First-principles data

| formula | case | method | remark | result |
|---|---|---|---|---|
| Cr adatom on a free-standing 1T-PtSe2 monolayer with a nearest-neighbour Se divacancy across the layer, one vacancy in the top and one in the bottom face | at its adsorption site | r2SCAN+rVV10 | - | Bader effective charge of Cr, positive for electron loss 0.95 e; Hirshfeld-partitioned spin magnetization on Cr 3.89 μB; net magnetic moment (spin) 4 μB; closest Cr–Pt distance 2.50 Å |
| one Cr atom on free-standing graphene with a Stone-Wales defect | where it lands | r2SCAN+rVV10 | the atom heals the defect | Bader effective charge of Cr, positive for electron loss 0.28 e; Hirshfeld-partitioned spin magnetization on Cr 5.41 μB; net magnetic moment (spin) 6 μB; closest Cr–C distance 2.35 Å |
| one Cr atom on suspended single-layer 1H-WS2 with a vacancy cluster of one W plus three nearest-neighbour S atoms, cut from the top face | initial adsorption site, atom arriving from below | r2SCAN+rVV10 | - | Bader effective charge of Cr, positive for electron loss 0.96 e; Hirshfeld-partitioned spin magnetization on Cr 2.75 μB; net magnetic moment (spin) 2 μB; closest Cr–S distance 2.27 Å; closest Cr–W distance 2.88 Å |
| one Cr atom on free-standing pristine monolayer h-BN, at 4% biaxial tension | at its adsorption site | r2SCAN+rVV10 | - | Bader effective charge of Cr, positive for electron loss 0.13 e; Hirshfeld-partitioned spin magnetization on Cr 5.58 μB; net magnetic moment (spin) 6 μB; closest Cr–N distance 2.50 Å |